According to r²SCAN+rVV10, an unsupported (110) nanosheet comprising 7 cationic layers of orthorhombic Pca21-HfO2 (polar axis c, bare) (remark: not checked against measurements) has a polar displacement in the film's middle as a share of the bulk's (along the bulk's direction) of 100 %, a polar displacement of the cations relative to the anions in the film's middle (in-plane magnitude) of 0.287 Å and a polar displacement of the cations relative to the anions in the film's middle (out-of-plane magnitude) of 0.003 Å.